Calculated properties

Task: estimate the HSE result for an As dangling bond backed by one each of As, Ga and In, with an O atom added, near the interface of Al2O3 on As-terminated In0.5Ga0.5As(001) (in the In0.5Ga0.5As, 0.9 Å away from interface 1 with Al2O3, top (001) face, arsenic termination) (remark: one site in one model; a metastable level; a lower structure may be missing; the passivant also bonds to other atoms; the passivant doesn't stay bonded at the defect; the defect moves or rebonds away from this site; this method missed its lab check).
Answer: transition level above valence band of In0.5Ga0.5As (-1/-2) 0.50 eV

Task: estimate the TASK result for a V_As+F defect near the interface of a pseudomorphic In0.5Ga0.5As film on InP(001) (0.8 Å deep in In0.5Ga0.5As, measured from interface 1) (remark: one site in one model; its depth differs with its charge; the same calculation in HSE06 missed its lab check).
Answer: transition level above valence band of In0.5Ga0.5As (+2/0) 0.12 eV

Q: What does HISS give for a missing arsenic atom near the interface of In0.5Al0.5As coherently grown on In0.5Ga0.5As(001) (distance into In0.5Ga0.5As from interface 2: 9.5 Å, first coordination shell of 2 Ga and 2 In) (remark: one site in one model; one charge is only metastable; not converged with the cell's size; the same calculation in HSE06 missed its lab check)?
A: The transition level above valence band of In0.5Ga0.5As (+1/-1) is 0.97 eV, the transition level above valence band of In0.5Ga0.5As (0/-1) is 0.95 eV and the transition level above valence band of In0.5Ga0.5As (-1/-2) is 1.41 eV.